monoclinic Ag5BiF8 (C2/m) by r2SCAN -> elastic Debye temperature 127.6 K
rhombohedral NaNbS3 (R-3) by PBEsol -> elastic Debye temperature 253.7 K
tetragonal Ir3Zn (P4/mmm) by PBEsol -> elastic Debye temperature 375.9 K
orthorhombic ordered Hf0.5Ti0.5Ge2 (Amm2) by HSE06 -> elastic Debye temperature 397.9 K